DFT results

Within PET-MAD-S 1.6 (machine-learned potential), TiAlB$_4$ in P6/mmm, no. 191 (m/n superlattice, m = 1, n = 1) is found to have a bulk modulus of 197 GPa. Within MACE-MPA-0 (machine-learned potential), Au$_2$AgZn in R-3m, no. 166 is found to have a bulk modulus of 100 GPa. Within GGA-PBEsol, BaSrCa$_2$Li in P4/mmm, no. 123 is found to have a bulk modulus of 13 GPa. KRbTe in F-43m was studied in PET-OMAD-S (machine-learned potential), where its bulk modulus equals 12 GPa. SrIn$_2$SnO$_6$ in R-3, no. 148 was studied in GGA-PBEsol, where its bulk modulus equals 93 GPa. Within GGA-PBEsol, RuAl2 in Fddd (at 4 GPa) is found to have a bulk modulus of 197 GPa. Hf$_5$Ni$_3$ in P4/mmm, no. 123 was studied in GGA-PBEsol, where its bulk modulus equals 146 GPa. Within PET-OMAD-S (machine-learned potential), VPd2Zn in P4/mmm is found to have a bulk modulus of 179 GPa. Within GGA-PBEsol, HfScAu$_8$Zn$_2$ in P-1, no. 2 is found to have a bulk modulus of 149 GPa. Within GGA-PBEsol, BeCdGeS3O in P1 is found to have a bulk modulus of 60 GPa. RbCsSc$_2$Te$_4$ in P-6m2, no. 187 was studied in GGA-PBEsol, where its bulk modulus equals 32 GPa. Within PET-MAD-S 1.6 (machine-learned potential), Mo$_2$PtRh in P4/mmm, no. 123 is found to have a bulk modulus of 249 GPa.